Task: estimate the LAK on r2SCAN geometries result for an O atom (bonded to 1 Ga and 2 Zn at 1.85 to 1.98 Å) in amorphous Ga-Zn oxide (Ga:Zn = 1:5) (defect-free, quenched sample 3) (remark: such values missed their lab check; a learned potential made the glass).
Answer: ¹⁷O NMR quadrupolar coupling parameter C_Q 4.51 MHz